r2SCAN+rVV10 gives a surface Ta atom (bonded to H and 10 Ta; level with the adsorbate-free surface's top heavy atom) beside reacted Ru(EtCp)2 (split into C14H17Ru (on Ta) and H (on Ta)) on bare Ta(110) (coverage 0.81 per nm²) (remark: other products may be lower) an interatomic distance between bonded Ta and H atoms of 2.02 Å, a minimum bond distance r$_{min}$(Ta–Ta) of 2.78 Å and a longest Ta–Ta bond of 3.31 Å.